We ran DFT-PBEsol on In diffusion along the Ir(111)/Ti-terminated TiN(111) coincidence interface (matched at 16:13 surface cells, rotated by 13.9°, TiN strained by 0.8% and 0.8%) (remark: the same calculation in r2SCAN missed its lab check; an idealized interface; metastable, as the host can rebuild around the defect) and found that its energy barrier for migration along [-101] of the pair formed by In on an Ir site and an Ir vacancy is 2.69 eV and its energy barrier for migration along [1-21] of the pair formed by In on an Ir site and an Ir vacancy is 2.69 eV.